Relaxed structures from a DFT study of an adlayer of chd on Ir(100)

They can include metastable forms and reference structures, such as a clean host or a free molecule. Learned potentials proposed many of the starting structures, and made any amorphous part.

A slab (C30H40Ir125), relaxed in rev-vdW-DF2 with the first 75 atoms held:
195
Lattice="13.643 0 0 0 13.643 0 0 0 27.5" pbc="T T F"
Ir 0 0 6
Ir 2.729 0 6
Ir 5.457 0 6
Ir 8.186 0 6
Ir 10.914 0 6
Ir 0 2.729 6
Ir 2.729 2.729 6
Ir 5.457 2.729 6
Ir 8.186 2.729 6
Ir 10.914 2.729 6
Ir 0 5.457 6
Ir 2.729 5.457 6
Ir 5.457 5.457 6
Ir 8.186 5.457 6
Ir 10.914 5.457 6
Ir 0 8.186 6
Ir 2.729 8.186 6
Ir 5.457 8.186 6
Ir 8.186 8.186 6
Ir 10.914 8.186 6
Ir 0 10.914 6
Ir 2.729 10.914 6
Ir 5.457 10.914 6
Ir 8.186 10.914 6
Ir 10.914 10.914 6
Ir 1.364 1.364 7.929
Ir 4.093 1.364 7.929
Ir 6.822 1.364 7.929
Ir 9.55 1.364 7.929
Ir 12.279 1.364 7.929
Ir 1.364 4.093 7.929
Ir 4.093 4.093 7.929
Ir 6.822 4.093 7.929
Ir 9.55 4.093 7.929
Ir 12.279 4.093 7.929
Ir 1.364 6.822 7.929
Ir 4.093 6.822 7.929
Ir 6.822 6.822 7.929
Ir 9.55 6.822 7.929
Ir 12.279 6.822 7.929
Ir 1.364 9.55 7.929
Ir 4.093 9.55 7.929
Ir 6.822 9.55 7.929
Ir 9.55 9.55 7.929
Ir 12.279 9.55 7.929
Ir 1.364 12.279 7.929
Ir 4.093 12.279 7.929
Ir 6.822 12.279 7.929
Ir 9.55 12.279 7.929
Ir 12.279 12.279 7.929
Ir 0 0 9.859
Ir 2.729 0 9.859
Ir 5.457 0 9.859
Ir 8.186 0 9.859
Ir 10.914 0 9.859
Ir 0 2.729 9.859
Ir 2.729 2.729 9.859
Ir 5.457 2.729 9.859
Ir 8.186 2.729 9.859
Ir 10.914 2.729 9.859
Ir 0 5.457 9.859
Ir 2.729 5.457 9.859
Ir 5.457 5.457 9.859
Ir 8.186 5.457 9.859
Ir 10.914 5.457 9.859
Ir 0 8.186 9.859
Ir 2.729 8.186 9.859
Ir 5.457 8.186 9.859
Ir 8.186 8.186 9.859
Ir 10.914 8.186 9.859
Ir 0 10.914 9.859
Ir 2.729 10.914 9.859
Ir 5.457 10.914 9.859
Ir 8.186 10.914 9.859
Ir 10.914 10.914 9.859
Ir 1.349 1.372 11.834
Ir 4.091 1.369 11.82
Ir 6.818 1.352 11.788
Ir 9.551 1.367 11.809
Ir 12.293 1.375 11.818
Ir 1.359 4.077 11.783
Ir 4.091 4.088 11.801
Ir 6.84 4.105 11.811
Ir 9.54 4.102 11.838
Ir 12.273 4.104 11.816
Ir 1.375 6.83 11.81
Ir 4.077 6.824 11.83
Ir 6.81 6.843 11.818
Ir 9.546 6.813 11.789
Ir 12.284 6.828 11.815
Ir 4.093 9.542 11.811
Ir 1.362 9.552 11.811
Ir 6.812 9.552 11.819
Ir 9.564 9.56 11.815
Ir 12.269 9.554 11.845
Ir 1.363 12.281 11.794
Ir 4.12 12.279 11.825
Ir 6.809 12.281 11.842
Ir 9.544 12.288 11.816
Ir 12.276 12.264 11.791
Ir 5.501 2.721 13.641
Ir 10.909 2.725 13.621
Ir 5.455 5.435 13.605
Ir 0.045 5.45 13.641
Ir 0.009 8.184 13.634
Ir 8.236 8.181 13.648
Ir 2.715 10.936 13.604
Ir 8.177 10.911 13.622
Ir 2.72 13.637 13.609
Ir 10.956 13.636 13.641
Ir 5.431 0.02 13.711
Ir 8.188 0.015 13.67
Ir 2.728 2.733 13.665
Ir 8.18 2.697 13.663
Ir 13.615 2.76 13.702
Ir 2.72 5.409 13.657
Ir 8.157 5.49 13.703
Ir 10.915 5.468 13.667
Ir 10.913 8.147 13.669
Ir 2.708 8.212 13.706
Ir 5.47 8.157 13.725
Ir 0.002 10.923 13.671
Ir 5.446 10.887 13.714
Ir 10.882 10.945 13.699
Ir 13.636 13.607 13.668
H 3.123 11.266 15.523
C 7.603 1.988 15.634
C 6.113 2.101 15.609
C 2.145 4.698 15.636
C 0.654 4.824 15.613
C 10.335 7.408 15.641
C 8.848 7.547 15.616
C 13.04 12.887 15.639
C 11.552 13.005 15.614
C 8.177 0.608 15.727
C 5.39 0.792 15.738
C 2.7 3.308 15.724
C 13.559 3.522 15.727
C 10.884 6.017 15.731
C 8.102 6.249 15.73
C 13.604 11.503 15.73
C 10.818 11.702 15.724
C 4.547 7.877 15.758
C 3.106 8.205 15.806
C 5.517 8.925 15.804
C 5.128 10.351 15.792
H 4.322 0.958 15.931
H 12.492 3.699 15.918
H 7.035 6.429 15.923
H 9.751 11.875 15.914
H 9.242 0.677 15.982
H 3.764 3.36 15.989
H 11.947 6.065 15.999
H 1.023 11.569 15.998
H 4.849 6.869 16.064
H 2.067 1.281 16.171
H 10.232 3.993 16.167
H 2.5 7.369 16.176
H 6.513 8.693 16.183
H 13.007 9.472 16.203
H 7.567 12.229 16.208
H 11.181 0.181 16.257
H 8.105 2.735 16.267
H 5.741 2.921 16.251
H 2.649 5.43 16.29
H 0.287 5.643 16.259
H 10.852 8.143 16.276
H 8.495 8.371 16.264
C 3.71 10.649 16.288
H 5.887 10.96 16.298
H 13.545 13.63 16.275
C 1.97 2.289 16.612
C 10.146 5 16.614
C 12.879 10.486 16.624
C 7.464 13.242 16.636
C 2.871 9.434 16.675
H 1.805 9.697 16.692
C 0.494 2.633 16.818
C 8.675 5.359 16.825
C 11.396 10.807 16.811
H 13.523 1.73 16.949
H 10.791 9.895 16.923
C 5.991 13.584 16.85
H 8.052 4.463 16.962
H 5.387 12.685 17.026
H 3.748 11.368 17.126
H 2.485 2.249 17.591
H 10.662 4.948 17.591
H 13.38 10.474 17.611
H 7.988 13.218 17.611
H 3.139 9.138 17.711
H 5.897 0.552 17.772
H 0.388 3.21 17.761
H 8.579 5.94 17.765
H 11.268 11.371 17.759

A slab (C30H40Ir125), relaxed in rev-vdW-DF2 with the first 75 atoms held:
195
Lattice="13.643 0 0 0 13.643 0 0 0 27.5" pbc="T T F"
Ir 0 0 6
Ir 2.729 0 6
Ir 5.457 0 6
Ir 8.186 0 6
Ir 10.914 0 6
Ir 0 2.729 6
Ir 2.729 2.729 6
Ir 5.457 2.729 6
Ir 8.186 2.729 6
Ir 10.914 2.729 6
Ir 0 5.457 6
Ir 2.729 5.457 6
Ir 5.457 5.457 6
Ir 8.186 5.457 6
Ir 10.914 5.457 6
Ir 0 8.186 6
Ir 2.729 8.186 6
Ir 5.457 8.186 6
Ir 8.186 8.186 6
Ir 10.914 8.186 6
Ir 0 10.914 6
Ir 2.729 10.914 6
Ir 5.457 10.914 6
Ir 8.186 10.914 6
Ir 10.914 10.914 6
Ir 1.364 1.364 7.929
Ir 4.093 1.364 7.929
Ir 6.822 1.364 7.929
Ir 9.55 1.364 7.929
Ir 12.279 1.364 7.929
Ir 1.364 4.093 7.929
Ir 4.093 4.093 7.929
Ir 6.822 4.093 7.929
Ir 9.55 4.093 7.929
Ir 12.279 4.093 7.929
Ir 1.364 6.822 7.929
Ir 4.093 6.822 7.929
Ir 6.822 6.822 7.929
Ir 9.55 6.822 7.929
Ir 12.279 6.822 7.929
Ir 1.364 9.55 7.929
Ir 4.093 9.55 7.929
Ir 6.822 9.55 7.929
Ir 9.55 9.55 7.929
Ir 12.279 9.55 7.929
Ir 1.364 12.279 7.929
Ir 4.093 12.279 7.929
Ir 6.822 12.279 7.929
Ir 9.55 12.279 7.929
Ir 12.279 12.279 7.929
Ir 0 0 9.859
Ir 2.729 0 9.859
Ir 5.457 0 9.859
Ir 8.186 0 9.859
Ir 10.914 0 9.859
Ir 0 2.729 9.859
Ir 2.729 2.729 9.859
Ir 5.457 2.729 9.859
Ir 8.186 2.729 9.859
Ir 10.914 2.729 9.859
Ir 0 5.457 9.859
Ir 2.729 5.457 9.859
Ir 5.457 5.457 9.859
Ir 8.186 5.457 9.859
Ir 10.914 5.457 9.859
Ir 0 8.186 9.859
Ir 2.729 8.186 9.859
Ir 5.457 8.186 9.859
Ir 8.186 8.186 9.859
Ir 10.914 8.186 9.859
Ir 0 10.914 9.859
Ir 2.729 10.914 9.859
Ir 5.457 10.914 9.859
Ir 8.186 10.914 9.859
Ir 10.914 10.914 9.859
Ir 6.822 1.348 11.79
Ir 1.359 1.374 11.832
Ir 4.085 1.375 11.814
Ir 9.56 1.351 11.826
Ir 12.288 1.367 11.827
Ir 1.361 4.085 11.784
Ir 4.093 4.099 11.807
Ir 6.837 4.106 11.814
Ir 9.537 4.098 11.838
Ir 12.272 4.101 11.819
Ir 1.38 6.831 11.817
Ir 4.081 6.831 11.841
Ir 6.814 6.834 11.819
Ir 9.543 6.808 11.788
Ir 12.279 6.817 11.809
Ir 4.089 9.542 11.79
Ir 12.272 9.544 11.815
Ir 1.365 9.558 11.813
Ir 6.823 9.557 11.814
Ir 9.565 9.562 11.816
Ir 1.373 12.278 11.801
Ir 4.112 12.289 11.814
Ir 6.817 12.281 11.847
Ir 9.557 12.289 11.846
Ir 12.262 12.281 11.789
Ir 5.494 2.726 13.631
Ir 10.906 2.728 13.621
Ir 0.041 5.447 13.645
Ir 5.45 5.454 13.621
Ir 8.225 8.182 13.642
Ir 13.634 8.182 13.618
Ir 2.769 10.91 13.648
Ir 8.191 10.907 13.639
Ir 13.623 10.931 13.637
Ir 0.001 13.607 13.645
Ir 2.723 13.638 13.617
Ir 5.425 0.033 13.699
Ir 8.181 0.009 13.678
Ir 10.951 0.006 13.724
Ir 2.729 2.744 13.665
Ir 8.171 2.694 13.666
Ir 13.62 2.756 13.694
Ir 2.72 5.422 13.669
Ir 8.155 5.488 13.702
Ir 10.911 5.464 13.672
Ir 10.905 8.139 13.662
Ir 2.695 8.219 13.701
Ir 5.452 8.201 13.672
Ir 5.447 10.879 13.674
Ir 10.941 10.903 13.69
C 7.534 1.995 15.635
C 6.048 2.115 15.611
C 2.129 4.693 15.639
C 0.64 4.801 15.616
C 10.3 7.436 15.641
C 8.81 7.551 15.615
C 4.833 10.152 15.649
C 3.344 10.279 15.622
C 13.021 11.485 15.632
C 13.069 12.981 15.61
C 8.089 0.612 15.723
C 5.319 0.809 15.719
C 2.706 3.314 15.725
C 13.561 3.489 15.73
C 10.867 6.05 15.73
C 8.081 6.245 15.728
C 5.394 8.764 15.736
C 2.608 8.975 15.728
C 11.664 10.855 15.723
C 11.728 13.637 15.77
H 4.25 0.977 15.894
H 12.493 3.656 15.925
H 7.012 6.414 15.914
H 1.536 9.148 15.909
H 11.782 9.787 15.935
H 9.152 0.678 15.964
H 11.842 1.07 15.969
H 3.768 3.384 15.986
H 11.93 6.111 15.998
H 6.455 8.821 16.009
H 2.11 1.278 16.181
H 10.243 4.019 16.177
H 4.759 6.734 16.171
H 9.63 11.404 16.247
H 7.48 12.226 16.184
H 0.236 13.387 16.241
H 8.044 2.735 16.27
H 5.675 2.935 16.252
H 2.63 5.438 16.275
H 0.262 5.616 16.261
H 10.789 8.176 16.295
H 8.438 8.368 16.261
H 5.343 10.892 16.283
H 0.161 11.017 16.253
H 2.963 11.101 16.255
C 1.994 2.288 16.615
C 10.142 5.027 16.618
C 4.66 7.741 16.616
C 7.371 13.236 16.616
C 10.645 11.504 16.667
C 0.512 2.601 16.817
C 8.665 5.364 16.823
C 3.184 8.083 16.819
C 5.892 13.568 16.817
H 13.567 1.681 16.942
H 2.569 7.18 16.945
H 5.283 12.66 16.942
C 10.98 12.969 16.926
H 8.055 4.459 16.96
H 10.094 13.534 17.241
H 2.508 2.261 17.595
H 10.657 4.989 17.596
H 5.171 7.696 17.596
H 10.64 10.944 17.622
H 7.883 13.207 17.598
H 5.775 0.501 17.759
H 0.39 3.17 17.762
H 8.556 5.945 17.763
H 3.075 8.656 17.763
H 11.681 13.025 17.784

A slab (C30H40Ir125), relaxed in rev-vdW-DF2 with the first 75 atoms held:
195
Lattice="13.643 0 0 0 13.643 0 0 0 27.5" pbc="T T F"
Ir 0 0 6
Ir 2.729 0 6
Ir 5.457 0 6
Ir 8.186 0 6
Ir 10.914 0 6
Ir 0 2.729 6
Ir 2.729 2.729 6
Ir 5.457 2.729 6
Ir 8.186 2.729 6
Ir 10.914 2.729 6
Ir 0 5.457 6
Ir 2.729 5.457 6
Ir 5.457 5.457 6
Ir 8.186 5.457 6
Ir 10.914 5.457 6
Ir 0 8.186 6
Ir 2.729 8.186 6
Ir 5.457 8.186 6
Ir 8.186 8.186 6
Ir 10.914 8.186 6
Ir 0 10.914 6
Ir 2.729 10.914 6
Ir 5.457 10.914 6
Ir 8.186 10.914 6
Ir 10.914 10.914 6
Ir 1.364 1.364 7.929
Ir 4.093 1.364 7.929
Ir 6.822 1.364 7.929
Ir 9.55 1.364 7.929
Ir 12.279 1.364 7.929
Ir 1.364 4.093 7.929
Ir 4.093 4.093 7.929
Ir 6.822 4.093 7.929
Ir 9.55 4.093 7.929
Ir 12.279 4.093 7.929
Ir 1.364 6.822 7.929
Ir 4.093 6.822 7.929
Ir 6.822 6.822 7.929
Ir 9.55 6.822 7.929
Ir 12.279 6.822 7.929
Ir 1.364 9.55 7.929
Ir 4.093 9.55 7.929
Ir 6.822 9.55 7.929
Ir 9.55 9.55 7.929
Ir 12.279 9.55 7.929
Ir 1.364 12.279 7.929
Ir 4.093 12.279 7.929
Ir 6.822 12.279 7.929
Ir 9.55 12.279 7.929
Ir 12.279 12.279 7.929
Ir 0 0 9.859
Ir 2.729 0 9.859
Ir 5.457 0 9.859
Ir 8.186 0 9.859
Ir 10.914 0 9.859
Ir 0 2.729 9.859
Ir 2.729 2.729 9.859
Ir 5.457 2.729 9.859
Ir 8.186 2.729 9.859
Ir 10.914 2.729 9.859
Ir 0 5.457 9.859
Ir 2.729 5.457 9.859
Ir 5.457 5.457 9.859
Ir 8.186 5.457 9.859
Ir 10.914 5.457 9.859
Ir 0 8.186 9.859
Ir 2.729 8.186 9.859
Ir 5.457 8.186 9.859
Ir 8.186 8.186 9.859
Ir 10.914 8.186 9.859
Ir 0 10.914 9.859
Ir 2.729 10.914 9.859
Ir 5.457 10.914 9.859
Ir 8.186 10.914 9.859
Ir 10.914 10.914 9.859
Ir 1.348 1.363 11.829
Ir 4.08 1.384 11.816
Ir 6.817 1.354 11.791
Ir 9.552 1.373 11.797
Ir 12.299 1.363 11.819
Ir 1.365 4.085 11.81
Ir 4.083 4.096 11.819
Ir 6.834 4.105 11.816
Ir 9.536 4.1 11.837
Ir 12.278 4.093 11.811
Ir 1.394 6.823 11.821
Ir 4.08 6.826 11.841
Ir 6.814 6.832 11.816
Ir 9.546 6.804 11.785
Ir 12.275 6.817 11.787
Ir 4.088 9.541 11.789
Ir 1.356 9.566 11.821
Ir 6.826 9.558 11.814
Ir 9.559 9.56 11.81
Ir 12.259 9.557 11.824
Ir 1.354 12.273 11.809
Ir 4.11 12.292 11.809
Ir 6.813 12.287 11.842
Ir 9.548 12.283 11.81
Ir 12.277 12.266 11.805
Ir 10.903 0.022 13.601
Ir 5.505 2.725 13.645
Ir 10.92 2.726 13.62
Ir 5.449 5.455 13.622
Ir 13.628 5.477 13.599
Ir 8.229 8.181 13.638
Ir 13.637 8.165 13.594
Ir 2.78 10.911 13.645
Ir 8.197 10.915 13.633
Ir 2.723 13.623 13.604
Ir 5.426 0.034 13.703
Ir 8.19 0.01 13.67
Ir 2.74 2.701 13.724
Ir 8.183 2.694 13.666
Ir 13.623 2.748 13.707
Ir 2.719 5.436 13.71
Ir 8.155 5.49 13.7
Ir 10.915 5.461 13.668
Ir 10.905 8.143 13.655
Ir 2.704 8.208 13.714
Ir 5.461 8.203 13.669
Ir 0.015 10.882 13.723
Ir 5.456 10.884 13.661
Ir 10.895 10.946 13.708
Ir 13.631 13.605 13.699
H 11.347 0.37 15.544
H 0.407 5.839 15.525
C 7.597 1.974 15.638
C 6.108 2.098 15.614
C 10.319 7.449 15.634
C 8.828 7.561 15.611
C 4.887 10.177 15.633
C 3.396 10.292 15.609
C 8.158 0.59 15.728
C 5.374 0.793 15.729
C 10.884 6.064 15.722
C 8.099 6.254 15.723
C 5.459 8.796 15.725
C 2.674 8.982 15.742
C 1.838 2.451 15.76
C 0.397 2.774 15.806
C 2.803 3.503 15.801
C 2.409 4.926 15.79
C 12.745 10.61 15.755
C 11.307 10.948 15.807
C 0.08 11.653 15.797
C 13.343 13.083 15.785
H 4.306 0.966 15.925
H 7.032 6.426 15.916
H 1.604 9.146 15.94
H 9.221 0.653 15.992
H 11.947 6.13 15.984
H 6.524 8.865 15.976
H 2.15 1.45 16.078
H 13.043 9.602 16.065
H 13.439 1.942 16.187
H 3.803 3.276 16.171
H 10.293 4.033 16.206
H 4.845 6.776 16.209
H 10.697 10.116 16.18
H 1.074 11.414 16.176
H 7.551 12.204 16.199
H 0.466 0.042 16.294
H 8.104 2.716 16.273
H 5.748 2.917 16.264
C 0.991 5.222 16.288
H 3.168 5.538 16.29
H 10.816 8.185 16.289
H 8.454 8.375 16.259
H 5.39 10.923 16.265
H 3.035 11.112 16.257
C 11.93 13.389 16.3
C 10.165 5.048 16.623
C 4.748 7.79 16.638
C 7.434 13.217 16.624
C 0.155 4.005 16.672
H 12.731 4.265 16.685
C 11.083 12.177 16.681
H 10.02 12.448 16.701
C 8.681 5.367 16.814
C 5.955 13.549 16.822
H 8.08 4.453 16.932
C 3.277 8.138 16.859
H 5.346 12.642 16.95
H 2.672 7.242 17.046
H 1.03 5.936 17.131
H 11.986 0.449 17.153
H 10.669 5.042 17.609
H 5.277 7.763 17.61
H 7.941 13.198 17.608
H 0.421 3.71 17.709
H 11.351 11.872 17.714
H 5.84 0.481 17.765
H 8.555 5.934 17.759
H 3.192 8.757 17.776

A slab (C36H48Ir125), relaxed in rev-vdW-DF2 with the first 75 atoms held:
209
Lattice="13.643 0 0 0 13.643 0 0 0 27.5" pbc="T T F"
Ir 0 0 6
Ir 2.729 0 6
Ir 5.457 0 6
Ir 8.186 0 6
Ir 10.914 0 6
Ir 0 2.729 6
Ir 2.729 2.729 6
Ir 5.457 2.729 6
Ir 8.186 2.729 6
Ir 10.914 2.729 6
Ir 0 5.457 6
Ir 2.729 5.457 6
Ir 5.457 5.457 6
Ir 8.186 5.457 6
Ir 10.914 5.457 6
Ir 0 8.186 6
Ir 2.729 8.186 6
Ir 5.457 8.186 6
Ir 8.186 8.186 6
Ir 10.914 8.186 6
Ir 0 10.914 6
Ir 2.729 10.914 6
Ir 5.457 10.914 6
Ir 8.186 10.914 6
Ir 10.914 10.914 6
Ir 1.364 1.364 7.929
Ir 4.093 1.364 7.929
Ir 6.822 1.364 7.929
Ir 9.55 1.364 7.929
Ir 12.279 1.364 7.929
Ir 1.364 4.093 7.929
Ir 4.093 4.093 7.929
Ir 6.822 4.093 7.929
Ir 9.55 4.093 7.929
Ir 12.279 4.093 7.929
Ir 1.364 6.822 7.929
Ir 4.093 6.822 7.929
Ir 6.822 6.822 7.929
Ir 9.55 6.822 7.929
Ir 12.279 6.822 7.929
Ir 1.364 9.55 7.929
Ir 4.093 9.55 7.929
Ir 6.822 9.55 7.929
Ir 9.55 9.55 7.929
Ir 12.279 9.55 7.929
Ir 1.364 12.279 7.929
Ir 4.093 12.279 7.929
Ir 6.822 12.279 7.929
Ir 9.55 12.279 7.929
Ir 12.279 12.279 7.929
Ir 0 0 9.859
Ir 2.729 0 9.859
Ir 5.457 0 9.859
Ir 8.186 0 9.859
Ir 10.914 0 9.859
Ir 0 2.729 9.859
Ir 2.729 2.729 9.859
Ir 5.457 2.729 9.859
Ir 8.186 2.729 9.859
Ir 10.914 2.729 9.859
Ir 0 5.457 9.859
Ir 2.729 5.457 9.859
Ir 5.457 5.457 9.859
Ir 8.186 5.457 9.859
Ir 10.914 5.457 9.859
Ir 0 8.186 9.859
Ir 2.729 8.186 9.859
Ir 5.457 8.186 9.859
Ir 8.186 8.186 9.859
Ir 10.914 8.186 9.859
Ir 0 10.914 9.859
Ir 2.729 10.914 9.859
Ir 5.457 10.914 9.859
Ir 8.186 10.914 9.859
Ir 10.914 10.914 9.859
Ir 4.073 1.361 11.794
Ir 6.826 1.36 11.817
Ir 9.551 1.359 11.836
Ir 12.288 1.365 11.813
Ir 4.078 4.098 11.833
Ir 6.814 4.082 11.815
Ir 9.534 4.087 11.81
Ir 12.277 4.11 11.776
Ir 1.365 6.807 11.83
Ir 4.087 6.825 11.835
Ir 6.822 6.821 11.811
Ir 9.548 6.821 11.818
Ir 12.278 6.82 11.815
Ir 4.099 9.548 11.804
Ir 6.834 9.542 11.776
Ir 1.363 9.553 11.804
Ir 9.56 9.561 11.817
Ir 12.28 9.555 11.813
Ir 1.369 12.29 11.811
Ir 4.099 12.267 11.807
Ir 6.834 12.291 11.83
Ir 9.542 12.288 11.839
Ir 12.28 12.273 11.784
Ir 1.359 1.376 11.853
Ir 1.382 4.099 11.851
Ir 10.947 2.763 13.627
Ir 5.474 5.447 13.628
Ir 8.157 5.458 13.62
Ir 5.474 8.191 13.646
Ir 10.934 8.185 13.62
Ir 13.621 8.201 13.617
Ir 2.74 10.898 13.604
Ir 8.159 10.888 13.648
Ir 5.416 13.64 13.63
Ir 8.198 0.031 13.737
Ir 2.749 2.723 13.698
Ir 5.422 2.689 13.665
Ir 8.178 2.732 13.68
Ir 13.602 2.78 13.676
Ir 2.752 5.496 13.749
Ir 10.876 5.453 13.664
Ir 13.628 5.45 13.672
Ir 2.697 8.216 13.668
Ir 8.216 8.191 13.665
Ir 0.022 10.928 13.667
Ir 5.49 10.87 13.668
Ir 10.92 10.919 13.682
Ir 2.725 13.612 13.68
Ir 10.952 13.608 13.659
Ir 13.619 13.613 13.658
C 4.724 0.407 15.606
C 4.764 1.903 15.632
C 11.44 3.444 15.61
C 12.924 3.52 15.636
H 1.151 7.456 15.618
C 6.159 10.142 15.629
C 7.65 10.19 15.62
C 11.574 12.927 15.621
C 13.064 12.913 15.632
C 8.388 2.199 15.72
C 3.444 2.585 15.729
C 10.717 4.753 15.686
C 13.502 4.89 15.731
H 4.05 6.499 15.75
C 2.24 7.684 15.669
C 5.576 8.768 15.691
C 8.336 8.859 15.698
C 0.066 11.564 15.715
C 10.918 11.586 15.727
C 3.363 13.445 15.719
H 6.894 0.74 15.796
C 7.98 0.753 15.756
H 9.48 2.246 15.796
C 2.955 6.361 15.787
H 9.644 4.59 15.853
H 4.511 8.849 15.896
H 9.411 8.996 15.876
H 1.139 11.666 15.933
H 9.853 11.718 15.943
H 3.453 12.359 15.896
H 3.61 3.64 15.96
H 0.915 4.827 16.015
H 11.151 0.079 16.257
H 13.501 0.063 16.261
H 1.401 2.177 16.282
H 5.564 2.326 16.26
H 11.069 2.654 16.286
H 13.37 2.769 16.306
H 5.966 6.73 16.309
H 13.008 6.923 16.287
H 13.344 9.52 16.306
H 5.686 10.893 16.288
H 8.066 10.973 16.275
H 5.459 13.557 16.265
C 12.783 5.9 16.629
H 8.25 6.907 16.621
C 6.234 7.752 16.625
C 13.07 10.533 16.645
C 2.404 1.961 16.666
C 11.268 5.713 16.724
H 10.745 6.681 16.662
C 7.757 7.889 16.716
H 1.93 9.565 16.737
H 11.077 9.663 16.723
C 2.576 0.453 16.846
H 7.659 4.054 16.766
C 11.548 10.658 16.757
C 7.8 2.97 16.851
C 2.392 8.579 16.898
H 1.61 13.599 17.009
C 8.444 0.124 17.065
C 2.637 5.703 17.086
H 8.23 12.688 17.124
H 9.527 0.253 17.214
H 3.445 8.755 17.162
H 2.947 4.671 17.265
H 2.476 2.464 17.65
H 13.237 5.811 17.633
H 5.784 7.884 17.63
H 13.526 10.654 17.648
H 11.009 5.283 17.714
H 8.035 8.28 17.716
H 11.29 11.084 17.748
H 3.169 0.263 17.765
C 7.497 2.33 17.996
H 0.637 7.954 18.035
C 2.106 6.388 18.121
C 1.737 7.845 18.085
C 7.681 0.849 18.208
H 6.683 0.384 18.332
H 7.091 2.899 18.839
H 2.036 8.324 19.035
H 1.962 5.864 19.073
H 8.198 0.675 19.169
